Simulation summary

Formula  Space group  Case  Functional  Remark  Result
In2GaAlN4  Pm, no. 6  +1% [010] uniaxial strain  GFN1-xTB (tight binding)  -  energy relative to the unstrained cell 0.461 meV/atom; uniaxial stress, positive in tension 0.992 GPa
LaMnAg2  P4/mmm  -  r²SCAN  doubtful: it includes the strain energy of another functional's geometry  formation energy -0.06 eV per atom
TaP  P-6m2, no. 187  -  LDA  -  density of states within about 0.2 eV of the Fermi level 0.156 states/eV per atom; mean Fermi velocity 4.038 10⁵ m/s
Nb2CGe  P63/mmc  on the lattice of Nb2CSn  PET-OMat-S (machine-learned potential)  without LO-TO splitting  highest zone-center phonon frequency 551 cm⁻¹
ordered Ge1.5Si1.5N4  R-3m, no. 166  -1.2% [0001] uniaxial strain  GGA-PBEsol  -  energy relative to the unstrained cell 2.648 meV/atom; uniaxial stress, positive in tension -7.560 GPa
TaWS4  -  two-dimensional crystal, uniaxially strained in-plane by +1.5%, normal to a shortest lattice vector  GGA-PBEsol  -  lattice constant a 3.220 Å; lattice constant b 5.699 Å; mean distance to the nearest neighbour 2.420 Å; height between the outermost atoms 3.115 Å; shortest distance from W to its first shell of neighbours 2.413 Å; longest distance from W to its first shell of neighbours 2.420 Å
ZrSi3O8  P3, no. 143  -  HSE  -  calculated smallest direct gap 6.755 eV
Mg2CdCaS4  Cm, no. 8  -  PW91  -  calculated band gap 2.50 eV
InAl5Sb6  P3m1, no. 156  -  GGA-PBEsol  -  lowest optical phonon at the zone centre (negative if imaginary) 27.26 cm⁻¹
NaHTeO4  P21/c, no. 14  -  MACE-MPA-0 (machine-learned potential)  without LO-TO splitting  highest zone-center phonon frequency 2894 cm⁻¹
InGaAlAs3  Cm  -  PET-OMAD-S+D3(BJ) (machine-learned potential)  -  elastic Debye temperature 284.4 K
Sn2ZrTiO6  P4/mmm, no. 123  in the unit cell of Pb2ZrTiO6  GGA-PBEsol  -  mean distance to the nearest neighbour 2.146 Å; mean distance from the Sn site to its 12 nearest neighbours 2.850 Å